DFT results

r²SCAN gives NaSn₅ [No. 113] a formation energy from the elements of -0.07 eV/atom.
r²SCAN predicts that CaCoGe₂Ru [No. 119] has a formation energy from the elements of -0.47 eV/atom.
r²SCAN predicts that CaAu2Zn2 [I4/mmm] has a formation energy from the elements of -0.49 eV/atom.
r2SCAN+rVV10 predicts that CrF₄O₂ [No. 2] has a formation energy from the elements of -1.91 eV/atom.
r2SCAN+rVV10 predicts that Rb4MnS4 [P42/nmc] has a formation energy from the elements of -1.18 eV/atom.
r²SCAN predicts that AuGaLa₄N [No. 63] has a formation energy from the elements of -0.87 eV/atom.
r2SCAN+U+rVV10 predicts that RbMnNpBr6 [P-31c] has a formation energy from the elements of -1.69 eV/atom.
r²SCAN predicts that Ga₂Mg₂Sn [No. 127] has a formation energy from the elements of -0.06 eV/atom.
r2SCAN+rVV10 predicts that RbCuThS3 [Cmcm] has a formation energy from the elements of -1.69 eV/atom.
r2SCAN+rVV10 gives Bi [Cmmm] a formation energy from the elements of 0.05 eV/atom.
r²SCAN predicts that AuHfZn₄ [No. 191] has a formation energy from the elements of -0.24 eV/atom.
r²SCAN predicts that Eu2Ir2GeC [Immm] has a formation energy from the elements of -0.65 eV/atom.
r²SCAN predicts that Cu₉In₂Ti [No. 166] has a formation energy from the elements of 0.01 eV/atom.
r²SCAN gives AuBiMg₄ [No. 26] a formation energy from the elements of -0.36 eV/atom.
r²SCAN gives CuPtRh₂ [No. 160] a formation energy from the elements of -0.02 eV/atom.
r2SCAN+U predicts that CuFeO₇V₂ [No. 5] has a formation energy from the elements of -1.95 eV/atom.